[HSE06+D3] C2BiO3 [C2/m]: calculated band gap = 3.58 eV
[vdW-DF-cx] Al2AsSb [R3m]: mean electron mass = 0.11 m_e
[DFT-r2SCAN] AuInS2 [R-3m], [0001] axis strained by +2%, remaining dimensions unchanged: mean distance to the nearest neighbour = 2.397 Å, shortest distance from In to its first shell of neighbours = 2.650 Å, longest distance from In to its first shell of neighbours = 2.650 Å
[r2SCAN+rVV10] rock-salt radium selenide [Fm-3m]: volume = 39.4 Å³/atom